First-principles data

missing O atom with N added, near the boundary of amorphous Al2O3 on amorphous InGaZnO4, a-InGaZnO4 side of interface 1, d = 2.4 Å by r2SCAN (remark: one site in one model; a nearby site is lower; a lower state of another sort isn't counted; a lower structure may be missing; includes a wider rearrangement of the stack; its depth differs with its charge; not checked against measurements) => dissociation energy for release of a free N atom, E_F = E_VBM of a-InGaZnO4 3.48 eV, energy required to remove the N atom to a free atom, with the Fermi level at midgap of amorphous InGaZnO4 2.73 eV
an O vacancy with added N near the interface of amorphous SiO2 on amorphous InGaZnO4 (model 2), 0.5 Å into the amorphous SiO2 from interface 2 by HISS (remark: one site in one model; includes a wider rearrangement of the stack; not checked against measurements) => binding energy of N relative to a free N atom (positive if bound), charge state +2 before and after binding 3.26 eV, binding energy of N relative to a free N atom (positive if bound), charge state 0 before and after binding 5.18 eV, dissociation energy for release of a free N atom, E_F = E_VBM of a-InGaZnO4 5.35 eV, energy required to remove the N atom to a free atom, with the Fermi level at midgap of amorphous InGaZnO4 3.57 eV, E_b(N) at E_F = E_C of a-InGaZnO4 (vs. free N atom, E_b > 0 means bound) 5.89 eV
an O vacancy with added N near the interface of amorphous Al2O3 on amorphous InGaZn4O7, 6.4 Å into the amorphous InGaZn4O7 from interface 1 by HSE06 (remark: one site in one model; a lower structure may be missing; includes a wider rearrangement of the stack; not checked against measurements) => binding energy of N relative to a free N atom (positive if bound), charge state +2 before and after binding 2.62 eV, dissociation energy for release of a free N atom, E_F = E_VBM of a-InGaZn4O7 3.82 eV, energy required to remove the N atom to a free atom, with the Fermi level at midgap of amorphous InGaZn4O7 2.62 eV
an O vacancy with added N near the interface of amorphous Al2O3 on amorphous In3GaZn2O8, 6.7 Å into the amorphous In3GaZn2O8 from interface 2 by HSE06 (remark: one site in one model; not checked against measurements) => binding energy of N relative to a free N atom (positive if bound), charge state 0 before and after binding 2.72 eV
missing O atom with N added, near the boundary of amorphous HfO2 on amorphous InGa3Zn2O8, a-HfO2 side of interface 1, d = 0.2 Å by HISS (remark: one site in one model; not checked against measurements) => binding energy of N relative to a free N atom (positive if bound), charge state 0 before and after binding 4.02 eV
an O vacancy with added N near the interface of amorphous Al2O3 on amorphous SiO2, 1.2 Å into the amorphous Al2O3 from interface 1 by HISS (remark: one site in one model; not checked against measurements) => binding energy of N relative to a free N atom (positive if bound), charge state 0 before and after binding 6.34 eV, E_b(N) at E_F = E_C of a-Al2O3 (vs. free N atom, E_b > 0 means bound) 9.82 eV
missing O atom with N added, near the boundary of amorphous Al2O3 on amorphous InGa3Zn2O8, a-Al2O3 side of interface 1, d = 0.7 Å by r2SCAN (remark: one site in one model; not checked against measurements) => binding energy of N relative to a free N atom (positive if bound), charge state 0 before and after binding 6.32 eV
an O vacancy with added N near the interface of HfO2 on Si(001), 0.3 Å into the amorphous HfO2 from interface 1, the upper (001) face of Si against HfO2 by r2SCAN (remark: one site in one model; the defect moves or rebonds away from this site; a nearby site is lower; includes a wider rearrangement of the stack; not checked against measurements) => binding energy relative to an isolated N atom with the Fermi level at the Si valence band maximum (positive = bound) 7.36 eV
missing O atom with N added, near the boundary of amorphous HfO2 on amorphous InGaZn4O7, a-InGaZn4O7 side of interface 2, d = 0.9 Å by r2SCAN (remark: one site in one model; includes a wider rearrangement of the stack; not checked against measurements) => binding energy of N relative to a free N atom (positive if bound), charge state +1 before and after binding 4.24 eV, energy required to remove the N atom to a free atom, with the Fermi level at midgap of amorphous InGaZn4O7 6.10 eV
an O vacancy with added N near the interface of amorphous HfO2 on amorphous In2O3, 1.3 Å into the amorphous In2O3 from interface 1 by HSE06 (remark: one site in one model; a nearby site is lower; a lower state of another sort isn't counted; a lower structure may be missing; includes a wider rearrangement of the stack; not checked against measurements) => binding energy of N relative to a free N atom (positive if bound), charge state +2 before and after binding 2.09 eV
missing O atom with N added, near the boundary of amorphous HfO2 on amorphous In3GaZn2O8, a-In3GaZn2O8 side of interface 1, d = 0.5 Å by HISS (remark: one site in one model; a lower structure may be missing; includes a wider rearrangement of the stack; not checked against measurements) => binding energy of N relative to a free N atom (positive if bound), charge state +2 before and after binding 2.88 eV, dissociation energy for release of a free N atom, E_F = E_VBM of a-In3GaZn2O8 6.68 eV, energy required to remove the N atom to a free atom, with the Fermi level at midgap of amorphous In3GaZn2O8 3.49 eV
complex of one oxygen vacancy and one added nitrogen atom near the boundary between an amorphous Al2O3 film and bixbyite-phase In2O3(001), a-Al2O3 side of interface 1, d = 1.9 Å by r2SCAN (remark: one site in one model; includes a wider rearrangement of the stack; a lower structure may be missing; not checked against measurements) => binding energy of N relative to a free N atom (positive if bound), charge state +2 before and after binding 0.93 eV, energy needed to detach the bound N as a free atom when E_F lies at the bixbyite In2O3 valence band maximum (VBM) 1.24 eV, E_b vs. free N atom (E_F = E_v + E_g/2 in bixbyite In2O3, > 0 if bound) 0.93 eV, N binding energy E_b (free-atom reference, positive if bound, E_F at the bixbyite In2O3 CBM) 2.03 eV